Calculations on an O atom (bonded to 2 Ga and 1 Zn; 2.71 Å from the defect) at interstitial H (charge -1; as H on metal; nearest metals Ga at 1.9 Å, In at 1.9 Å, Ga at 3.2 Å, Ga at 3.2 Å and Ga at 3.4 Å) in amorphous InGaZnO4 with LAK on r2SCAN geometries (remark: such values missed their lab check; a learned potential made the glass; usually not the lowest form at this charge; includes a lasting rearrangement of the glass) yield a quadrupole coupling C_Q of ¹⁷O of 4.82 MHz.